Calculations on the (100) facet of Rh2Sb in Pnma, #62 with PET-MAD yield a machine learning force field (MLFF) energy of nondissociative H2 adsorption at MLFF-relaxed geometries of -0.77 eV.
With PET-MAD, we obtain for the (121) facet of Cu4Nd3Ge4 in Immm, #71 a machine learning force field (MLFF) energy of nondissociative H2 adsorption at MLFF-relaxed geometries of -0.13 eV and a H2 dissociation final-state energy E_FS (adjacent fragments, ML potential energies and geometries) of -0.79 eV.
Calculations on the (001) facet of Sn2Cu2ZrMg in P-4m2, #115 with PET-MAD yield a machine learning force field (MLFF) energy of nondissociative H2 adsorption at MLFF-relaxed geometries of -0.35 eV.